First-principles data

HSE06 on r2SCAN geometries run on amorphous InGaZnO4, O atom (bonded to 3 In and 1 Ga at 1.90 to 2.37 Å), defect-free, quenched sample 3 (remark: such values missed their lab check; a learned potential made the glass; the sign means little, as η is near 1) finished: ¹⁷O quadrupolar coupling constant C_Q = 2.72 MHz
r2SCAN+rVV10 run on a-SiO2 (4.1 OH/nm²), reaction O-H* + Ru(EtCp)2 → O-Ru(EtCp)* + EtCpH (Ru(EtCp)2 = bis(ethylcyclopentadienyl)ruthenium) at a full inhibitor layer of tris(dimethylamino)(methyl)silane (bound by SiMe(NMe2)3 + H* → SiC5H15N2* + C2H7N; 1.4 per nm²), cell footprint 1.45 nm² (remark: one patch of a glass that a learned potential made; the slab has a lower form) finished: Bader partial charge on the reacting O atom in the transition-state structure = -1.45 e, Bader partial charge on the reacting H atom in the transition-state structure = 0.44 e, Bader partial charge on the reacting Ru atom in the transition-state structure = 0.78 e, Bader partial charge on the reacting C atom in the transition-state structure = -0.19 e